Calculated properties

Calculations on NaAgTiWO$_{6}$ in R3 with PBE yield a mass per unit volume of 6.419 g/cm^3, an avg. NN distance r$_{NN}$ of 1.974 Å, a unit-cell parameter a of 5.478 Å, a c of 13.69 Å, an average distance between Na and its 6 nearest neighbours of 2.518 Å and an average distance between Ag and its 6 nearest neighbours of 2.578 Å. Calculations on Sn$_{3}$Ge$_{3}$P$_{2}$N$_{6}$ in P-6 with PBEsol yield a mass per unit volume of 4.904 g/cm^3, an avg. NN distance r$_{NN}$ of 1.973 Å, a unit-cell parameter a of 9.283 Å, a c of 3.267 Å, an average distance between N and its 3 nearest neighbours of 1.958 Å and an average distance between P and its 3 nearest neighbours of 2.397 Å. Calculations on YAl$_{2}$InN$_{4}$ in Cmmm with PBE yield a mass per unit volume of 5.620 g/cm^3, an avg. NN distance r$_{NN}$ of 2.240 Å, a unit-cell parameter a of 6.376 Å, a b of 8.991 Å, a c of 3.234 Å and an average distance between Al and its 6 nearest neighbours of 2.263 Å. Calculations on ordered GeSe$_{1.5}$S$_{0.5}$ in P1 with PBE yield a mass per unit volume of 3.469 g/cm^3, an avg. NN distance r$_{NN}$ of 2.326 Å, a unit-cell parameter a of 7.095 Å, a b of 7.275 Å, a c of 12.71 Å and an average distance between Se and its 2 nearest neighbours of 2.398 Å. With PBEsol, we obtain for SnPbFeTaO$_{6}$ in F-43m (remark: not the ground state) a mass per unit volume of 8.687 g/cm^3, an avg. NN distance r$_{NN}$ of 2.149 Å, a unit-cell parameter a of 7.956 Å, an average distance between Pb and its 12 nearest neighbours of 2.813 Å and an average distance between Sn and its 12 nearest neighbours of 2.813 Å. Calculations on Sn$_{3}$CSi$_{12}$ in P3m1 with PBEsol yield a mass per unit volume of 3.544 g/cm^3, an avg. NN distance r$_{NN}$ of 2.254 Å, a unit-cell parameter a of 7.760 Å, a c of 6.337 Å, an average distance between Sn and its 4 nearest neighbours of 2.555 Å and an average distance between C and its 4 nearest neighbours of 1.973 Å. With PBEsol, we obtain for Hf$_{5}$ZrAlGaN$_{2}$ in Cm a mass per unit volume of 11.30 g/cm^3, an avg. NN distance r$_{NN}$ of 2.341 Å, a unit-cell parameter a of 11.28 Å, a b of 3.304 Å, a c of 8.736 Å and a conventional-cell β of 90.02 deg. With PBEsol, we obtain for In$_{3}$GaSb$_{3}$N in Pm a mass per unit volume of 6.064 g/cm^3, an avg. NN distance r$_{NN}$ of 2.408 Å, a unit-cell parameter a of 6.867 Å, a b of 4.185 Å, a c of 7.562 Å and a conventional-cell β of 90.34 deg. With PBE+D3(BJ), we obtain for Ta$_{2}$Te$_{2}$SeS in P3m1 a mass per unit volume of 8.957 g/cm^3, an avg. NN distance r$_{NN}$ of 2.619 Å, a unit-cell parameter a of 3.506 Å, a c of 12.68 Å, an average distance between Se and its 3 nearest neighbours of 2.591 Å and an average distance between Te and its 3 nearest neighbours of 2.792 Å. With PBE, we obtain for Ga$_{4}$Al$_{4}$SiGe$_{3}$O$_{20}$ in P1 a mass per unit volume of 4.088 g/cm^3, an avg. NN distance r$_{NN}$ of 1.787 Å, a unit-cell parameter a of 5.799 Å, a b of 8.097 Å, a c of 8.242 Å and an average distance between Ge and its 4 nearest neighbours of 1.771 Å. With r²SCAN, we obtain for Sn$_{3}$Si$_{2}$GeO$_{12}$ in P2 a mass per unit volume of 3.956 g/cm^3, an avg. NN distance r$_{NN}$ of 1.725 Å, a unit-cell parameter a of 5.103 Å, a b of 5.688 Å, a c of 9.814 Å and a conventional-cell β of 93.95 deg. Calculations on AlBP$_{2}$ in P-4m2 with PBEsol yield a mass per unit volume of 2.639 g/cm^3, an avg. NN distance r$_{NN}$ of 2.110 Å, an average distance between B and its 4 nearest neighbours of 2.043 Å and an average distance between Al and its 4 nearest neighbours of 2.312 Å. With PBE, we obtain for gallium arsenide (remark: doubtful) a mass per unit volume of 5.057 g/cm^3. Measurements on it find a density of 5307 kg/m³ (cubic, single crystal). With PBEsol, we obtain for Ba$_{2}$SrSc$_{2}$S$_{6}$ in I4mm a mass per unit volume of 3.687 g/cm^3, an avg. NN distance r$_{NN}$ of 2.599 Å, a unit-cell parameter a of 4.882 Å, a c of 24.36 Å, an average distance between Ba and its 8 nearest neighbours of 3.273 Å and an average distance between Sr and its 8 nearest neighbours of 3.323 Å. Calculations on SnPbSi$_{3}$Ge$_{5}$ in Cm with r²SCAN yield a mass per unit volume of 5.269 g/cm^3, an avg. NN distance r$_{NN}$ of 2.455 Å, a unit-cell parameter a of 21.27 Å, a b of 4.087 Å, a c of 5.830 Å and a conventional-cell β of 105.9 deg. Calculations on Li$_{3}$Ag in Pm-3m with PBEsol yield a mass per unit volume of 3.304 g/cm^3, an avg. NN distance r$_{NN}$ of 2.838 Å, a unit-cell parameter a of 4.014 Å, an average distance between Li and its 12 nearest neighbours of 2.838 Å and an average distance between Ag and its 12 nearest neighbours of 2.838 Å. With PBEsol, we obtain for PdPtSe$_{4}$ in P2$_{1}$/c a mass per unit volume of 8.867 g/cm^3, an avg. NN distance r$_{NN}$ of 2.536 Å, a unit-cell parameter a of 6.144 Å, a b of 6.137 Å, a c of 6.134 Å and a conventional-cell β of 90.59 deg. Calculations on Hf$_{5}$ZrC$_{3}$N$_{3}$ in Cm with LDA yield a mass per unit volume of 12.61 g/cm^3, an avg. NN distance r$_{NN}$ of 2.242 Å, a unit-cell parameter a of 12.07 Å, a b of 3.166 Å, a c of 7.678 Å and a conventional-cell β of 107.6 deg. With r²SCAN, we obtain for Ba2ZrSnO6 in Fm-3m a mass per unit volume of 6.654 g/cm^3, an avg. NN distance r$_{NN}$ of 2.251 Å, a unit-cell parameter a of 8.337 Å and an average distance between Ba and its 8 nearest neighbours of 2.948 Å. With PBE, we obtain for Zr$_{3}$SiGe$_{2}$N$_{8}$ in C2 a mass per unit volume of 5.186 g/cm^3, an avg. NN distance r$_{NN}$ of 1.873 Å, a unit-cell parameter a of 9.687 Å, a b of 7.487 Å, a c of 6.829 Å and a conventional-cell β of 133.7 deg. Calculations on Al$_{3}$GaTe$_{3}$Se in Immm with r²SCAN yield a mass per unit volume of 5.319 g/cm^3, an avg. NN distance r$_{NN}$ of 2.783 Å, a unit-cell parameter a of 5.768 Å, a b of 5.793 Å, a c of 11.44 Å and an average distance between Al and its 6 nearest neighbours of 2.875 Å. Calculations on FeW in Pm-3m with PBEsol yield a mass per unit volume of 15.09 g/cm^3, an avg. NN distance r$_{NN}$ of 2.578 Å, an average distance between W and its 8 nearest neighbours of 2.578 Å and an average distance between Fe and its 8 nearest neighbours of 2.578 Å. With r2SCAN+D3(BJ), we obtain for ordered Sb$_{2}$S$_{1.5}$Te$_{1.5}$ in P2$_{1}$/m a mass per unit volume of 5.469 g/cm^3, an avg. NN distance r$_{NN}$ of 2.657 Å, a unit-cell parameter a of 11.60 Å, a b of 4.044 Å, a c of 12.51 Å and a conventional-cell β of 91.79 deg. With PBE, we obtain for Zr$_{3}$Si$_{3}$N$_{8}$ in R-3m a mass per unit volume of 4.984 g/cm^3, an avg. NN distance r$_{NN}$ of 1.910 Å, a unit-cell parameter a of 6.060 Å, a c of 14.77 Å and an average distance between Zr and its 6 nearest neighbours of 2.177 Å. Calculations on Ga2AlPAs2 in Imm2 with PBEsol yield a mass per unit volume of 4.397 g/cm^3, an avg. NN distance r$_{NN}$ of 2.393 Å and an average distance between Ga and its 4 nearest neighbours of 2.424 Å. With PBEsol, we obtain for Cs2SnGeBr3Cl3 in Pmmm a mass per unit volume of 4.025 g/cm^3, an avg. NN distance r$_{NN}$ of 2.924 Å, a unit-cell parameter a of 5.481 Å, a b of 5.637 Å, a c of 10.73 Å and an average distance between Br and its 2 nearest neighbours of 2.792 Å. With LDA, we obtain for ordered HgSe$_{0.25}$S$_{0.75}$ in P-43m a mass per unit volume of 7.912 g/cm^3, an avg. NN distance r$_{NN}$ of 2.544 Å, a unit-cell parameter a of 5.898 Å, an average distance between Se and its 4 nearest neighbours of 2.618 Å and an average distance between S and its 4 nearest neighbours of 2.533 Å. Calculations on ordered Cd$_{0.5}$Hg$_{0.5}$Se in P-4m2 with PBE yield a mass per unit volume of 6.445 g/cm^3, an avg. NN distance r$_{NN}$ of 2.695 Å, an average distance between Hg and its 4 nearest neighbours of 2.713 Å and an average distance between Cd and its 4 nearest neighbours of 2.689 Å. With PBE, we obtain for InGa$_{2}$Al$_{2}$As$_{5}$ in Cm a mass per unit volume of 4.572 g/cm^3, an avg. NN distance r$_{NN}$ of 2.502 Å, a unit-cell parameter a of 13.68 Å, a b of 4.124 Å, a c of 10.11 Å and a conventional-cell β of 119.5 deg. Calculations on In$_{2}$CS in R3m with PBE yield a mass per unit volume of 5.310 g/cm^3, an avg. NN distance r$_{NN}$ of 2.293 Å and an average distance between S and its 4 nearest neighbours of 2.630 Å. With PBEsol, we obtain for AlIn$_{2}$Ga$_{3}$Sb$_{6}$ in P31m a mass per unit volume of 5.403 g/cm^3, an avg. NN distance r$_{NN}$ of 2.678 Å, a unit-cell parameter a of 7.634 Å, a c of 7.285 Å, an average distance between In and its 4 nearest neighbours of 2.794 Å and an average distance between Al and its 4 nearest neighbours of 2.650 Å. Calculations on GaInO3 in R-3 with PBEsol yield a mass per unit volume of 6.896 g/cm^3, an avg. NN distance r$_{NN}$ of 1.988 Å, a unit-cell parameter a of 5.242 Å, a c of 14.12 Å and an average distance between In and its 6 nearest neighbours of 2.194 Å.